Calculated properties

A B-on-Si substitution adjacent to the C self-interstitial (B_{Si}–C_{i}) in 4H-SiC (4H polytype, charge -1, Cs symmetry, local vibrational mode: the highest of 3, shared by the defect's B and C) was studied in DFT (r2SCAN), where its Δω_harm (¹²C→¹³C at defect C) equals -24.4 cm^-1 and its change in harmonic wavenumber when the defect's boron-11 atom is replaced by boron-10 equals 32.4 cm^-1. Within DFT (r2SCAN), B on Ga's site next to Zn on Ga's site in wurtzite GaN (P63mc) (charge -1, C1 symmetry, local vibrational mode: the highest of 8) is found to have a change in harmonic wavenumber when the defect's boron-11 atom is replaced by boron-10 of 20.3 cm^-1 and an isotopic shift in harmonic frequency on replacing ¹⁴N with ¹⁵N at a site 1.60 Å from the defect's B of -3.3 cm^-1. Within DFT (r2SCAN), a C interstitial defect adjacent to a N interstitial defect (C_{i}–N_{i}) in diamond cubic Si (#227) (charge 0, Cs symmetry, local vibrational mode: the 2nd highest of 6, shared by the defect's N and C) is found to have a Δω_harm (¹⁴N → ¹⁵N at the defect N) of -22.3 cm^-1 and a Δω_harm (¹²C→¹³C at defect C) of -10.6 cm^-1. A vacancy of O next to interstitial H in monoclinic HfO2 (P21/c) (charge -1, at a 4-fold site of O, C1 symmetry, local vibrational mode: the highest of 3) was studied in DFT (r2SCAN), where its change in harmonic wavenumber upon deuteration at the defect's H site equals -426.6 cm^-1 and its harmonic H/D frequency ratio with the defect's H replaced by D equals 1.403. A B interstitial defect (B_{i}) in zinc-blende Si0.5Ge0.5 (#216) (an ordered alloy, charge -1, Cs symmetry, local vibrational mode: the 2nd highest of 5 found about its light atoms) was studied in DFT (r2SCAN) (remark: the defect has a further local mode, which wasn't calculated; may depend on the cell's size and k-points), where its change in harmonic wavenumber when the defect's boron-11 atom is replaced by boron-10 equals 25.8 cm^-1. N on As's site next to a vacancy of As in zinc-blende GaAs (F-43m) (charge -1, C1 symmetry, local vibrational mode: the 3rd highest of 3) was studied in DFT (r2SCAN), where its Δω_harm (¹⁴N → ¹⁵N at the defect N) equals -12.8 cm^-1. A C-on-Al substitution adjacent to a C-on-Al substitution (C_{Al}–C_{Al}) in alpha-Al2O3 (charge -4, C1 symmetry, local vibrational mode: the 2nd highest of 5, shared by the defect's C and C) was studied in DFT (r2SCAN) (remark: its lab check passed, but had no case like this), where its Δω_harm (¹²C→¹³C at both defect C atoms) equals -34.8 cm^-1 and its Δω_harm (¹⁶O → ¹⁸O at an O site 1.31 Å from the defect C) equals -25.0 cm^-1. C on Si's site next to interstitial H in beta-Si3N4 (P63/m) (charge +1, C1 symmetry, local vibrational mode: the highest of 5, mainly a stretch of N-H) was studied in DFT (r2SCAN), where its change in harmonic wavenumber upon deuteration at the defect's H site equals -979.5 cm^-1, its harmonic H/D frequency ratio with the defect's H replaced by D equals 1.373 and its isotopic shift in harmonic frequency on replacing ¹⁴N with ¹⁵N at a site 1.00 Å from the defect's H equals -7.1 cm^-1. Within DFT (r2SCAN), a C interstitial defect (C_{i}) in monoclinic ZrO2 (charge +2, C1 symmetry, local vibrational mode: the highest of 3) (remark: its lab check passed, but had no case like this) is found to have a Δω_harm (¹²C→¹³C at defect C) of -31.2 cm^-1 and a Δω_harm (¹⁶O → ¹⁸O at an O site 1.31 Å from the defect C) of -18.3 cm^-1. Within DFT (r2SCAN), Si on Zn's site in wurtzite ZnO (P63mc) (charge +2, C3v symmetry, local vibrational mode: the highest of 3, 2-fold degenerate) (remark: its lab check passed, but had no case like this) is found to have a Δω_harm (²⁸Si→³⁰Si at defect Si) of -12.6 cm^-1. Interstitial F next to interstitial H in InGaZnO4 (P2/m) (Ga and Zn ordered in rows, charge 0, C1 symmetry, local vibrational mode: the 6th highest of 6) was studied in DFT (r2SCAN) (remark: its lab check passed, but had no case like this), where its change in harmonic wavenumber upon deuteration at the defect's H site equals -45.8 cm^-1, its harmonic H/D frequency ratio with the defect's H replaced by D equals 1.064 and its Δω_harm (¹⁶O → ¹⁸O at an O site 0.97 Å from the defect H) equals -29.4 cm^-1. Within DFT (r2SCAN), a C-on-O substitution (C_{O}) in α-quartz SiO2 (#154) (charge +2, C1 symmetry, local vibrational mode: the only one found about its light atoms, mainly a stretch of O-C) (remark: its lab check passed, but had no case like this; further local modes may be missing) is found to have a Δω_harm (¹²C→¹³C at defect C) of -33.5 cm^-1 and a Δω_harm (¹⁶O → ¹⁸O at an O site 1.27 Å from the defect C) of -32.3 cm^-1. Within DFT (r2SCAN), Si on Hf's site next to a vacancy of Zr in HfZrO4 (Pc) (polar orthorhombic phase, Hf and Zr in alternate (001) planes, charge -4, C1 symmetry, local vibrational mode: the 3rd highest of 4, mostly of atoms other than the defect's Si) (remark: its lab check passed, but had no case like this) is found to have a Δω_harm (²⁸Si→³⁰Si at defect Si) of -1.6 cm^-1. Within DFT (r2SCAN), C on O's site next to interstitial H in bixbyite In2O3 (Ia-3) (charge -1, C1 symmetry, local vibrational mode: the 3rd highest of 4, an asymmetric In-C-In stretch) (remark: its lab check passed, but had no case like this) is found to have a Δω_harm (¹²C→¹³C at defect C) of -20.0 cm^-1. Within DFT (r2SCAN), a C interstitial defect (C_{i}) in diamond-cubic Ge (at the measured lattice, charge 0, Cs symmetry, local vibrational mode: the 3rd highest of 3) (remark: the ground state's spin is unsure) is found to have a Δω_harm (¹²C→¹³C at defect C) of -3.5 cm^-1. Within DFT (r2SCAN), a Fe-on-Ga substitution adjacent to a H interstitial defect (Fe_{Ga}–H_{i}) in monoclinic Ga2O3 (charge +1, at a 6-fold site of Ga, Cs symmetry, local vibrational mode: the highest of 3, mainly a stretch of O-H) (remark: rough, as the stretch pulls hard on its neighbours) is found to have a change in harmonic wavenumber upon deuteration at the defect's H site of -552.5 cm^-1, a harmonic H/D frequency ratio with the defect's H replaced by D of 1.354 and a Δω_harm (¹⁶O → ¹⁸O at an O site 1.06 Å from the defect H) of -9.1 cm^-1. Within DFT (r2SCAN), a N-on-P substitution adjacent to a missing P atom (N_{P}–v_{P}) in cubic InP (#216) (charge +3, Cs symmetry, local vibrational mode: the 2nd highest of 3) is found to have a Δω_harm (¹⁴N → ¹⁵N at the defect N) of -13.8 cm^-1. A C interstitial defect (C_{i}) in wurtzite AlN (#186) (charge +4, C3v symmetry, local vibrational mode: the highest of 2, 2-fold degenerate) was studied in DFT (r2SCAN), where its Δω_harm (¹²C→¹³C at defect C) equals -34.2 cm^-1. Within DFT (r2SCAN), an Al-on-Si substitution adjacent to a H interstitial defect (Al_{Si}–H_{i}) in HfSiO4 (#141) (charge 0, C1 symmetry, local vibrational mode: the 4th highest of 4, mostly of atoms other than the defect's H, in a phonon gap) (remark: its lab check passed, but had no case like this; may lie within the host's longitudinal optical band) is found to have a change in harmonic wavenumber upon deuteration at the defect's H site of -9.5 cm^-1 and a harmonic H/D frequency ratio with the defect's H replaced by D of 1.013. C on S's site next to interstitial H in 2H-MoS2 (P63/mmc) (2H polytype, at the measured lattice, charge -1, C3v symmetry, local vibrational mode: the 3rd highest of 5) was studied in DFT (r2SCAN), where its change in harmonic wavenumber upon deuteration at the defect's H site equals -22.0 cm^-1, its harmonic H/D frequency ratio with the defect's H replaced by D equals 1.036 and its Δω_harm (¹²C→¹³C at defect C) equals -20.4 cm^-1. A missing N atom adjacent to a H interstitial defect (v_{N}–H_{i}) in hexagonal BN (at the measured lattice, charge -1, C1 but nearly Cs symmetry, local vibrational mode: the only one, mainly a stretch of B-H) was studied in DFT (r2SCAN), where its change in harmonic wavenumber upon deuteration at the defect's H site equals -724.9 cm^-1, its harmonic H/D frequency ratio with the defect's H replaced by D equals 1.355 and its harmonic isotope shift for ¹¹B → ¹⁰B at a B atom 1.17 Å from the defect's H equals 11.1 cm^-1.